With HSE06, we obtain for N at the O position adjacent to the O vacancy (N_O–V_O) in alpha-aluminium oxide (R-3c, #167) (charge +2, spin 1/2, about C1 symmetry, nucleus: Al with 4 O at 1.80 to 1.92 Å and 1 N at 1.92 Å, 1.92 Å from the atom with the most spin) a ²⁷Al quadrupolar coupling constant of 10.2 MHz, an asymmetry parameter of the electric-field-gradient (EFG) tensor of 0.81, a spin-up minus spin-down electron count in the atom's Voronoi cell of -0.005 electrons, a spin-up minus spin-down s occupation in the atom's PAW sphere of -0.002 electrons and a net p-electron spin within the atom's projector augmented-wave sphere of -0.004 electrons. With DD-PBE0 on HSE06 geometries, we obtain for Ge on N's site in wurtzite AlN (P63mc) (charge +1, spin 1, about Cs symmetry, nucleus: Al with 4 N at 1.86 to 2.28 Å and 1 Ge at 2.42 Å, 2.42 Å from the atom with the most spin) a ²⁷Al quadrupolar coupling constant of 15.7 MHz and a spin-up minus spin-down electron count in the atom's Voronoi cell of 0.108 electrons.